{"formula": "K3AsS4", "sg": "No. 217", "xc": "HSE06", "computed E_gap [eV]": 3.33}
{"formula": "Ag2HgSiSTe3", "sg": "No. 8", "xc": "PET-MAD-S 1.6 (machine-learned potential)", "formation energy per atom [eV atom⁻¹]": -0.20}
{"formula": "LuScTa2N4O2", "sg": "Fmm2", "xc": "mBEEF", "computed E_gap [eV]": 1.48}
{"formula": "LuNbS4", "sg": "No. 15", "xc": "PBEsol+DMFT", "largest persistent d-electron local moment in the paramagnet [μ_B]": 0.017, "largest instantaneous d-electron local moment [μ_B]": 1.632}